Within r2SCAN, an H atom (neighbours Zn at 1.85 Å (which has 3 O), In at 1.86 Å (4 O); nearest O at 2.73 and 2.97 Å) at an O vacancy holding one H (charge +1; as H on metal; the missing O was bonded to 1 In and 2 Zn; nearest metals In at 1.9 Å, Zn at 2.2 Å, Zn at 2.3 Å, Zn at 3.3 Å and In at 4.1 Å) in low-density amorphous structure of InGaZnO₄ at 5.24 grams per cubic centimetre (remark: such values missed their lab check, which had only other elements; a learned potential made the glass; includes a lasting rearrangement of the glass) is found to have a quadrupole coupling C_Q of ²H of 0.059 MHz and a field-gradient asymmetry η of 0.12.